| formula | symmetry | case | functional | remark | result |
|---|---|---|---|---|---|
| Ba₄O₃ | R-3m | at 2 GPa | DFT (r2SCAN) | - | DOS within ~0.2 eV of EF 0.349 states/eV per atom |
| HfV₂SnS₈ | P2/m | - | r²SCAN+D3(BJ) | - | V/N 20.2 Å³ per atom |
| H₆VO₃F₃ | R3m | at 6 GPa | LDA+U | - | calculated VBM–CBM gap 1.73 eV |
| ScCrC₂ | P4/nmm | - | DFT (PBEsol) | - | DOS within ~0.2 eV of EF 0.548 states/eV per atom; Voigt–Reuss–Hill shear modulus 81.12 GPa; Young's modulus (Voigt–Reuss–Hill average) 215.5 GPa; elastic stiffness coefficient c11 291.9 GPa; elastic stiffness coefficient c12 217.5 GPa; elastic stiffness coefficient c13 93.79 GPa |
| LuYAl₆ | P4/mmm | - | PET-OMAD-S (machine-learned potential) | - | elastic stiffness coefficient c44 61.88 GPa; VRH Poisson's ratio 0.184; vL (polycrystal) 5.527 km s⁻¹; transverse elastic wave velocity in the polycrystal 3.441 km s⁻¹; Debye temperature ΘD from the average sound velocity 426.9 K |
| AuCu | Pm-3m | +2.4% biaxial strain in the (001) plane | HSEsol | - | DOS within ~0.2 eV of EF 0.236 states/eV per atom; average Fermi velocity 15.12 10⁵ m/s |
| PdAu₄Ag | F-43m | - | DFT (r2SCAN) | - | ρ 14.97 g/cm³; avg. NN distance rNN 2.854 angstrom; unit-cell edge length a 7.633 angstrom; mean Au-site bond distance (CN = 6) 2.699 angstrom |
| Sc₂Si₄O₁₁ | P-1 | at 6 GPa | r²SCAN+D3(BJ) | doubtful | average electron effective mass 1.21 m₀ |